We ran DFT (PBEsol) on Ag1 F4 Li3 Pb4 Te4 (space group #121) and found that its enthalpy of mixing ΔH<sub>mix</sub> from the P4/nmm end members AgPbTeF and LiPbTeF is -4.846 meV atom⁻¹.